[rev-vdW-DF2] Mo(CO)5/Mo5Si3(110) (Si-terminated) (remark: a ligand is bound by another atom than usual): d(Mo_ads–Si_surf), shortest = 2.68 angstrom, minimum Mo-Mo bond length between adsorbate and surface = 3.19 angstrom, d(C_ads–Mo_surf), shortest = 2.03 angstrom, maximum Mo-C bond length within the adsorbate = 2.06 angstrom, maximum C-O bond length within the adsorbate = 1.23 angstrom, Mo–O bond distance in the adsorbate = 2.29 angstrom